DFT results

Task: estimate the HSE result for hexagonal Ba4Ta2O9 in P6_3/m.
Answer: calculated largest gap near E_F 5.344 eV and calculated energy gap between occupied and unoccupied states 5.344 eV

Task: estimate the ωB97X result for the S_O defect (site 3 of 4) in triclinic K6CuSi2O8 in P-1 (doped with 6.25% sulfur).
Answer: calculated largest gap near E_F 7.850 eV, calculated energy gap between occupied and unoccupied states 7.850 eV, net magnetic moment of the simulation cell (spin only) 2 Bohr magnetons and maximum atom-resolved spin moment 0.654 Bohr magnetons